Calculated properties

With SOGGA, we obtain for the (010) face of Hf2ZrIn3 (No. 65) (6.6-Å-thick slab) a density of states within about 0.2 eV of the Fermi level of 1.084 states/eV per atom.
With HISS, we obtain for the (100) face of AgSnBi (No. 107) (8.4-Å-thick slab) a density of states within about 0.2 eV of the Fermi level of 0.418 states/eV per atom.
Calculations on the (11-20) face of Ru3PtAl4 (No. 166) (4.2-Å-thick slab) with DFT-r2SCAN yield a density of states within about 0.2 eV of the Fermi level of 1.108 states/eV per atom.
With DFT-PBEsol, we obtain for the (10-10) surface of MgAu4CuAl2 (R-3m) (5.1 Å film) (remark: doubtful: the cells may differ in a second way, such as a distortion that only some of them made, so their differences needn't come from the stated change) a density of states within about 0.2 eV of the Fermi level of 0.340 states/eV per atom.
Calculations on the (11-20) face of BaZrP2 (No. 166) (9.8-Å-thick slab) with vdW-DF-cx yield a density of states within about 0.2 eV of the Fermi level of 0.308 states/eV per atom.
With DFT-HSE06, we obtain for the (11-20) surface of CaPdCuGa (R3m) (12.8 Å film) a density of states within about 0.2 eV of the Fermi level of 0.409 states/eV per atom.
Calculations on the (0001) face of Cs2TaBr6 (No. 164) (6.3-Å-thick slab) with WC yield a density of states within about 0.2 eV of the Fermi level of 1.086 states/eV per atom.
With DFT-PBEsol, we obtain for the (11-20) surface of CoNi2Cu (R-3m) (4.9 Å film) a density of states within about 0.2 eV of the Fermi level of 1.132 states/eV per atom, a spin polarisation near the Fermi level of -68.15 % and a largest spin moment on one atom of 1.942 μB.
Calculations on Zr4RhGa (I422) with HSE12 yield a density of states within about 0.2 eV of the Fermi level of 0.523 states/eV per atom.
With SCAN+rVV10, we obtain for the (001) surface of NbMoSi (Pnma) (12.0 Å film) a density of states within about 0.2 eV of the Fermi level of 0.743 states/eV per atom.
With DFT (LDA), we obtain for a (001) film of Fe3Co4 (about 10 Å thick ({100} on the underlying cubic axes)) a density of states within about 0.2 eV of the Fermi level of 0.630 states/eV per atom, a spin polarisation near the Fermi level of -35.72 % and a largest spin moment on one atom of 2.642 μB.
With DFT-PBEsol, we obtain for a (10-10) film of MgYTl (film thickness ~13 Å) a density of states within about 0.2 eV of the Fermi level of 0.635 states/eV per atom.
Calculations on YZn2Sn2 (Cmcm) with DFT-r2SCAN (remark: doubtful) yield a density of states within about 0.2 eV of the Fermi level of 0.214 states/eV per atom.
Calculations on a (100) film of Y2Mo2Ge2C (about 9 Å thick (on the ordered crystal's own axes), with Nb for the outermost Mo) with DFT-HSE06 yield a density of states within about 0.2 eV of the Fermi level of 0.360 states/eV per atom.
Calculations on the (110) surface of Mg2Zr2Ti (I4/mmm) (8.5 Å film) with r²SCAN+D3(BJ)-ATM yield a density of states within about 0.2 eV of the Fermi level of 1.087 states/eV per atom.
With DFT-r2SCAN, we obtain for V2O3 (C2/m) a density of states within about 0.2 eV of the Fermi level of 0.576 states/eV per atom.